{"formula": "single Cl-for-O substitution in an amorphous oxide with cation composition In:Ga:Zn = 1:1:4", "case": "at an O site with original bond lengths of 1.91 and 1.92 Å (Zn–O) and 2.08 Å (In–O)", "xc": "HISS", "remark": "a learned potential made the glass; not checked against measurements; one site in one model; one of its charges may have a lower form; includes a lasting rearrangement of the glass", "transition level (+/-) below E_c [eV]": -0.65}
{"formula": "monoclinic BiSbTe₃", "sg": "P2/m", "case": "Ni incorporated on the Bi sublattice, ordered structure, atoms exchanged with the bulk elements", "xc": "r2SCAN+rVV10 with HSE06 band edges", "remark": "an unsure finite-size correction; not checked against measurements", "midgap formation energy [eV]": 0.86, "most stable charge state with the Fermi level at midgap [e]": -1}
{"formula": "V_Ga + 2 H near the Al₂SiO₅/GaN(0001) interface", "case": "Ga-face GaN(0001)/Al₂SiO₅, interface no. 1, 3.5 Å on the GaN side", "xc": "HISS", "remark": "one site in one model; includes a wider rearrangement of the stack; a broken-symmetry spin state; not checked against measurements", "total energy gain from adding 2 free H atoms, charge state +1 throughout [eV]": 8.28}
{"formula": "pristine copper (111) substrate", "case": "O atom (in C11H10Co2O5; bonded to C; O-C 1.14 Å) of the adsorbed product of the step CCTBA → CO* + C11H10Co2O5* (CCTBA dissociates at its Co-C bond), θ = 1.14 nm⁻²", "xc": "RPBE ΔSCF on r2SCAN+rVV10 geometries", "remark": "its lab check passed, but had no case like this; the product may have lower forms; a charge-transfer final state, so the main line may lie higher", "O 1s BE (vs. E_F, one-point calibration to experiment) [eV]": 533.04}
{"formula": "rutile tin(IV) oxide", "case": "Tc incorporated on the Sn sublattice, charge +1, spin 1, about C2h symmetry, nucleus: Sn with 6 O at 2.05 to 2.13 Å, 3.74 Å from the atom with the most spin, mean of 2 alike", "xc": "r2SCAN on HSE06 geometries", "remark": "the isotropic part lacks core polarization", "isotropic component of the tin-119 hyperfine tensor [MHz]": -54.5, "anisotropic ¹¹⁹Sn hyperfine coupling constant b (A∥ = a + 2b) [MHz]": -2.71}
{"formula": "near-interface V_O at Si(001)/SiO₂, interface model 3", "case": "0.9 Å into the Si from interface 1, total charge 0, reaction: among the atoms of Si-Si + NH3, a step that breaks N-H and forms Si-H", "xc": "HISS + transition-state theory with a kT/h prefactor", "remark": "one path at one site in one model; a more direct path may be much lower; not checked against measurements", "base-10 logarithm of the zero-point-corrected forward rate in s⁻¹ at 125 °C": 9.9, "base-10 logarithm of the zero-point-corrected forward rate in s⁻¹ at 400 °C": 11.4, "base-10 logarithm of the reverse rate constant (s⁻¹) including zero-point energy at 125 °C": 1.5, "base-10 logarithm of the reverse rate constant (s⁻¹) including zero-point energy at 400 °C": 6.4}
{"formula": "surface reaction CH₃OH(ads) → CH₃(ads) + OH(ads) on CH₂CHCH₂-covered Rh(211) (2.8 CH₂CHCH₂ per nm²)", "case": "lateral cell area: 1.07 nm²", "xc": "RPBE//rev-vdW-DF2", "remark": "not checked against measurements", "ΔE_r (each adsorbed species calculated separately) [eV]": 0.07}
{"formula": "substrate-free HfO₂ film with a thickness of 8 cation layers, cut parallel to the (011) plane of the polar Pca21 crystal", "case": "polar axis c, 1 O²⁻ added on the positive face and 1 O²⁻ removed from the negative face per 37 Å² cell", "xc": "one-shot HSE06 on r2SCAN+rVV10 orbitals and geometries", "remark": "not checked against measurements; includes the effect of the field from its faces' net charge; the bare film is only metastable; it may have no barrier to the lower form; only metastable", "surface charge-pair formation energy E_f with respect to the clean film (per pair, negative when favoured) [eV]": 0.174}
{"formula": "monoclinic zirconium(IV) oxide", "case": "Au incorporated on the Zr sublattice, charge +2, spin 1/2, about C1 symmetry, nucleus: Zr with 7 O at 2.03 to 2.28 Å, 2.17 Å from the atom with the most spin", "xc": "HSE06", "remark": "the isotropic part is numerically unsure by about 3 MHz; the isotropic part lacks core polarization", "⁹¹Zr principal hyperfine coupling constant of smallest magnitude [MHz]": 11.1, "⁹¹Zr principal hyperfine coupling constant of intermediate magnitude [MHz]": 12.1, "zirconium-91 principal hyperfine coupling (largest in magnitude) [MHz]": 12.9}
{"formula": "MgSiO₃ glass", "case": "reaction Mg-O + H2 → Mg-H + H-O of one molecule with one Mg-O bond, one typical site: 2.21 Å bond, attacked Mg with 5 O neighbors, leaving O with 2 Si and 1 Mg neighbors, angles to the bond 90° and 120°", "xc": "rev-vdW-DF2 on r2SCAN+rVV10 geometries", "remark": "not checked against measurements; a learned potential made the glass; other bonds change too; the search is unsure in glasses with a metal", "energy of the pre-reaction complex relative to the gas-phase molecule and the bare glass [eV]": -0.14}
{"formula": "inward O transport at the ε-TaN(101̄1) surface terminated by N", "case": "4.8 O/nm² (4/cell), weakest-bound adatom, surface → subsurface (≤ 2.15 Å deep), most stable site of each, rest on the surface", "xc": "RPBE + harmonic transition-state theory on rescaled rev-vdW-DF2 geometries and vibrations", "remark": "not checked against measurements; the saddle leads to a state with a displaced host atom; the saddle leads to a state with another adatom moved", "log₁₀ k (T = 200 °C, k in s⁻¹)": -17.6, "log₁₀ k (T = 300 °C, k in s⁻¹)": -12.3, "log₁₀ k (T = 400 °C, k in s⁻¹)": -8.5}
{"formula": "α-cristobalite SiO₂(101) with a single-silanol density of 4.9 nm⁻²", "case": "band of the rock of NH2 bonded to N (mixed with the bend of NH bonded to Mo and N; one mode per cell) at the reacting site after the step O-MoCl4* + N2H4 → O-MoCl3(NHNH2)* + HCl (earlier: MoCl5 binds at O-H and loses Cl as HCl), A_cell = 1.6 nm²", "xc": "rev-vdW-DF2", "remark": "not checked against measurements; the product may have lower forms", "infrared band strength per cell for out-of-plane polarisation [km/mol]": 0.2}